Computed values

[r2SCAN+U] trigonal F12 V5 (P3): ρ_calc = 3.75 g cm⁻³, DOS at the Fermi level = 0.512 per eV per atom
[r2SCAN+U] trigonal Cs1 Fe2 O8 Y1 (P-3m1): ρ_calc = 3.29 g cm⁻³, decomposition energy (negative if stable) = 297 meV atom⁻¹
[DFT-PBE] Ba2PaHfO6 (Fm-3m): ρ_calc = 7.85 g cm⁻³, decomposition energy (negative if stable) = 55 meV atom⁻¹, atomization energy per atom = 6.82 eV/atom, DOS at the Fermi level = 0.26 per eV per atom
[r2SCAN+rVV10] orthorhombic Cl1 Cr1 O1 (Pmmn): ρ_calc = 3.64 g cm⁻³, decomposition energy (negative if stable) = 29 meV atom⁻¹, atomization energy per atom = 4.70 eV/atom [experiment: density = 3.5 g/cm³]